Formula	Symmetry	System	Method	Remark	Result
dissociation of adsorbed PH$_{2}$ into adsorbed PH and H on Ir(111)	-	-	RPBE//rev-vdW-DF2	not checked against measurements	Δ$_{r}$E for separately adsorbed species -0.54 eV
free-standing (100)-oriented film of polar orthorhombic HfO$_{2}$ (Pmn21, 3 cation layers thick)	-	bare slab, Miller indices for a 3.4 × 5.1 × 3.8 Å cell	r2SCAN+rVV10	not checked against measurements; it may have no barrier to the lower form; only metastable	tensile surface stress along the 5.13 Å in-plane lattice vector (compression negative) 0.53 N/m; surface stress σ$_{s}$ perpendicular to the 5.13 Å cell vector (negative if compressive) 3.96 N/m; abs. shear surface stress (along the 5.13 Å cell axis) 1.58 N/m
flat-layered hexagonal phase of GaN, with out-of-plane buckling not allowed	-	wz (0001) in-plane lattice, ε$_{∥}$ = -2%	r2SCAN+rVV10	not checked against measurements	a-axis lattice constant 3.113 Å; c lattice parameter 5.287 Å
Mo self-diffusion along the coincidence interface of Mo(110) with Ti(0001)	-	matched at 15:14 surface cells, rotated by 0.4°, Ti strained by 1.4% and -0.6%	r2SCAN	this method missed its lab check; an idealized interface; metastable, as the host can rebuild around the defect	v_Mo migration energy, [-111] direction 1.30 eV; v_Mo migration energy, [1-12] direction 1.03 eV
GaLaZn	P6$_{3}$/mmc	geometry optimized at the r²SCAN level	LAK + Boltzmann transport with a constant relaxation time	the same calculation in r2SCAN missed its lab check on Hall coefficients for a constant mean free path; the mean Hall coefficient's sign depends on the scattering that is assumed	ordinary Hall coefficient for B ∥ a and ω$_{cτ}$ ≪ 1 at 295 K (R$_{H}$ < 0 for electrons) 2.14 ×10⁻¹⁰ m³/C; low-field ordinary Hall coefficient R$_{H}$ at 295 K for B ∥ c 10.2 ×10⁻¹⁰ m³/C; direction-averaged ordinary low-field Hall coefficient R$_{H}$ at 295 K (negative for electrons) 4.83 ×10⁻¹⁰ m³/C
a-InGaZnO$_{4}$	-	Ga atom (with a share of the trapped electrons; neighbours O at 1.84, 1.88 and 1.96 Å; nearest metal Zn at 2.66 Å; 1.52 Å from the defect) at an O vacancy (charge 0; the missing O was bonded to 1 In, 1 Ga and 2 Zn; nearest metals Ga at 1.5 Å, Zn at 1.7 Å, In at 2.3 Å, Zn at 2.6 Å and Zn at 3.3 Å)	r2SCAN	not checked against measurements; a learned potential made the glass; with the core hole its sign may differ	initial-state Ga 1s core-level shift (CLS) from the mean Ga binding energy in the defect-free film -0.07 eV; Ga 1s binding energy shift without final-state effects, relative to the same atom in the absence of the defect 0.06 eV
F-decorated O vacancy near the interface of amorphous SiO$_{2}$ on amorphous InGaZnO$_{4}$	-	3.3 angstroms inside the InGaZnO$_{4}$ (amorphous) from interface 1	HSE06	one site in one model; includes a wider rearrangement of the stack; a lower structure may be missing; not checked against measurements	E$_{b}$(F) referenced to F interstitial 5.1 Å inside a-InGaZnO$_{4}$, bound > 0, E$_{F}$ = E$_{V}$ of a-InGaZnO$_{4}$ -1.58 eV; E$_{bind}$ (> 0 if bound) relative to interstitial F 5.1 Å into amorphous InGaZnO$_{4}$, E$_{F}$ at mid-gap (a-InGaZnO$_{4}$) 1.04 eV; F dissociation energy to interstitial F 5.1 Å into a-InGaZnO$_{4}$, E$_{F}$ at the CBM of a-InGaZnO$_{4}$ 1.45 eV
1T-HfS2	P-3m1	interstitial Ta, with chemical potentials relative to the elements of 0 eV for Ta	r2SCAN+rVV10 with HSE06 band edges	a lower state may be missing; not converged with the cell's size; an unsure finite-size correction; not checked against measurements	formation energy in the +5 charge state with the Fermi level at the valence band maximum -4.38 eV
(010)-oriented monoclinic HfO$_{2}$ between two (001)-oriented TiN electrodes	-	O atom (bonded to 2 Hf at 1.96 to 2.00 Å and 1 Ti at 2.05 Å; 2.9 Å from the defect's centre; 2.0 Å into the monoclinic HfO2(010) from the electrode's outer plane) at O on N's site (in the electrode's outer plane) in a stack	LAK ΔSCF on r2SCAN geometries	atoms' shifts narrowly missed their lab check; one small model of the interface; the stack has a lower, rebuilt form; the oxide's binding energies are probably too high	O 1s binding energy relative to the Fermi level, calibrated to one measured line 531.13 eV
PtAl$_{2}$ (platinum dialuminide)	Fm-3m	interstitial O diffusion	r2SCAN+rVV10 on rescaled r2SCAN geometries	not checked against measurements; a lower, broken-up form of the interstitial isn't counted	activation barrier for 3D migration neglecting zero-point vibrational energy 0.23 eV; 3D diffusion barrier with r2SCAN zero-point correction 0.21 eV
interstitial H in amorphous Ga-Zn oxide (Ga:Zn = 1:1)	-	162-atom sample no. 6, Fermi level at the conduction band minimum, against ½H2	HSE06 (relaxed in HSE06)	a learned potential made the glass; not checked against measurements; includes a lasting rearrangement of the glass	formation energy E$_{f}$ at the most favorable site for OH with two neighboring trapped electrons at charge -1 0.17 eV
the reaction SiH2SiH2* → 2 SiH2* on Si-terminated CoSi2(111)	-	-	harmonic transition-state theory on optB88-vdW//rev-vdW-DF2	the same calculation in rev-vdW-DF2 missed its lab check on barriers; no saddle was found on the path	log10 of the reverse rate constant in s⁻¹ at 300 °C, per site at unit coverages 12.3